Simulation summary

## isolated HfO2(111) slab of 5 cation planes built from the cubic P-43m phase, at -4.5% biaxial strain, bare, held to its symmetry
one-shot HSE06 on r2SCAN+rVV10 orbitals and geometries results
remark: not checked against measurements; keeps its phase only while its symmetry is held
surface energy (mean of both faces, relative to the equally strained crystal): 0.70 J/m^2
excess energy over the strain-free bulk monoclinic polymorph (P21/c): 462.0 meV per cation

## a free-standing (101) film of 8 cation layers cut from tetragonal (P42/nmc) ZrO2, indexed on a 3.6 × 3.6 × 5.2 Å cell, in-plane lattice relaxed, with areas as cut, bare
one-shot HSE06 on r2SCAN+rVV10 orbitals and geometries results
remark: not checked against measurements
surface energy (mean of both faces): 1.05 J/m^2
E_rel (reference: bulk monoclinic P21/c): 282.5 meV per cation
parent-crystal ΔE vs. bulk monoclinic (P21/c): 96.6 meV per cation

## slab model of the tetragonal Hf0.5Zr0.5O2 (001) surface (P42/nmc, free-standing, 6 cation layers), indexed with a = 3.6 Å, b = 3.6 Å, c = 5.2 Å, alternating Hf/Zr planes, -3% in-plane biaxial strain, unpassivated
r2SCAN+rVV10 results
remark: not checked against measurements
surface energy (mean of both faces, relative to the equally strained crystal): 1.62 J/m^2
excess energy over the strain-free bulk monoclinic polymorph (P21/c): 620.7 meV per cation
E_rel of the parent bulk at equal strain (ref. unstrained bulk m-phase, P21/c): 214.4 meV per cation
abs. face-to-face vacuum-level offset: 0.00 eV

## titanium mononitride in Fm-3m, (9 -1 1) face, unreconstructed stepped surface with (100) terraces, edge termination favoured by PBEsol at midpoint chemical potentials, minimum coordination number 3 (on N), N-enriched by 0.5 atoms per period vs. bulk and terraces
RPBE on rescaled PBEsol geometries results
remark: not checked against measurements
surface energy (chemical potentials midway between the pure elements' limits): 1.35 J/m^2

## 2-cation-layer rutile (P42/mnm) TiO2(101) slab in vacuum, before adsorption
one-shot HSE06 on r2SCAN+rVV10 orbitals and geometries results
remark: not checked against measurements
surface energy (mean of both faces): 0.96 J/m^2

## free-standing fluorite-type CeO2 (Fm-3m) nanosheet with (111) faces and 5 cation layers, H2O adsorbed on both faces, 5 per 51 Å² on each
r2SCAN on r2SCAN+rVV10 geometries results
remark: the same calculation in r2SCAN+rVV10 missed its lab check
surface energy (mean of both faces, relative to the crystal and free H2O at 0 K): -0.31 J/m^2
mean H2O uptake energy per molecule, relative to the adsorbate-free film (negative if downhill): -0.733 eV

## VSi2 in P6222, (10-10) surface, outer planes as cut: Si/V2/Si/Si2 at depths of 0.0/0.7/1.4/2.0 Å
optB88-vdW//rev-vdW-DF2 results
remark: not checked against measurements
surface energy (at mid-range chemical potentials): 2.58 J/m^2

## freestanding ZnO thin film with (100) surfaces and 8 cation layers derived from the Fm-3m rocksalt structure, before adsorption
r2SCAN on r2SCAN+rVV10 geometries results
remark: not checked against measurements
surface energy (mean of both faces): 0.82 J/m^2
energy referenced to the bulk hexagonal wurtzite (P63mc) crystal: 319.9 meV per cation
energy of the crystal that it was cut from relative to the bulk wurtzite (P63mc) phase: 203.3 meV per cation
abs. face-to-face vacuum-level offset: 0.00 eV

## a free-standing (001) film of 6 cation layers cut from θ (C2/m) Al2O3, indexed on a 11.8 × 2.9 × 5.6 Å cell, 2×1 cell, with 2 HCl taken up on each face per 34 Å² cell
PBEsol on r2SCAN+rVV10 geometries results
remark: not checked against measurements
surface energy (mean of both faces, relative to the crystal and free HCl at 0 K): -0.06 J/m^2
energy with respect to the bulk α phase (corundum, R-3c) and gas-phase HCl at 0 K: 84.1 meV per cation
energy of the crystal that it was cut from relative to the bulk α (corundum, R-3c) phase: 94.7 meV per cation
mean HCl uptake energy per molecule, relative to the adsorbate-free film (negative if downhill): -2.573 eV

## Cu in Fm-3m, (335) surface, unreconstructed, vicinal to (111)
DFT (PBEsol) results
remark: not checked against measurements
surface energy: 1.81 J/m^2
experiment: Cu (Fm-3m): mean surface energy = 1.78 J/m²

## Mo5Si3 in I4/mcm, (101) surface, outer planes as cut: Mo/Mo/Si/Mo at depths of 0.0/0.7/1.1/1.3 Å, axes: 9.7 × 9.7 × 4.9 Å
RPBE//rev-vdW-DF2 results
remark: not checked against measurements
surface energy (at mid-range chemical potentials): 2.34 J/m^2

## a free-standing (10-10) film of 7 cation layers cut from wurtzite (P63mc) AlN, bare
LDA on r2SCAN+rVV10 geometries results
remark: not checked against measurements
surface energy (mean of both faces): 2.46 J/m^2
energy referenced to the bulk hexagonal wurtzite (P63mc) crystal: 338.7 meV per cation
abs. face-to-face vacuum-level offset: 0.00 eV

## (011)-oriented platinum monosilicide surface in Pnma, outer planes as cut: Si2/Si2/Pt2/Pt2 at depths of 0.0/1.0/1.9/2.2 Å, axes: 5.7 × 3.6 × 6.0 Å
optB88-vdW//rev-vdW-DF2 results
remark: not checked against measurements; the surface reconstructs far from this termination
surface energy (at mid-range chemical potentials): 1.66 J/m^2

## 4-cation-layer rutile (P42/mnm) GeO2(110) slab in vacuum, (2×1) surface cell of 36 Å², 2 H2O adsorbed per side
r2SCAN on r2SCAN+rVV10 geometries results
remark: the same calculation in r2SCAN+rVV10 missed its lab check
surface energy (mean of both faces, relative to the crystal and free H2O at 0 K): -0.14 J/m^2
mean H2O uptake energy per molecule, relative to the adsorbate-free film (negative if downhill): -1.452 eV

## Rh2Si in Pnma, (101) surface, outer planes as cut: Si/Rh/Rh/Si at depths of 0.0/0.4/1.2/1.5 Å, axes: 5.5 × 3.9 × 7.4 Å
optB88-vdW//rev-vdW-DF2 results
remark: not checked against measurements
surface energy (at mid-range chemical potentials): 2.18 J/m^2

## (211)-oriented moly disilicide surface in I4/mmm, outer planes as cut: Si/Si/Mo/Si at depths of 0.0/0.5/0.9/1.4 Å, axes: 3.2 × 3.2 × 7.9 Å
rev-vdW-DF2 results
remark: not checked against measurements
surface energy (at mid-range chemical potentials): 2.64 J/m^2
surface energy (Si-poor limit): 2.79 J/m^2
surface energy (Si-rich limit): 2.49 J/m^2

## a free-standing (01-12) film of 10 cation layers cut from α (corundum, R-3c) Ga2O3, indexed on a 5.0 × 5.0 × 13.4 Å cell, bare
r2SCAN+rVV10 results
remark: not checked against measurements
surface energy (mean of both faces): 1.78 J/m^2
energy relative to the bulk β (C2/m) phase: 294.5 meV per cation
energy of the crystal that it was cut from relative to the bulk β (C2/m) phase: -1.3 meV per cation
abs. face-to-face vacuum-level offset: 0.00 eV